When the Σ11 (77-1)/(-5-57)[1-10] asymmetric tilt grain boundary in diamond-cubic C is calculated with r²SCAN (remark: a lower structure may exist), the nearest-neighbour C–C distance is 1.44 Å.
We ran r²SCAN on the (10-15) twin–matrix interface in WC-type WC (remark: a lower structure may exist) and found that its nearest-neighbour C–C distance is 1.47 Å, its shortest C-W distance is 2.06 Å and its nearest-neighbour W–W distance is 2.75 Å.
We ran r²SCAN on the Σ7 (321)[-111] symmetric tilt grain boundary in rock-salt TiC and found that its d_min(C-C) is 1.38 Å, its minimum C-Ti distance is 1.97 Å and its d_min(Ti-Ti) is 2.70 Å.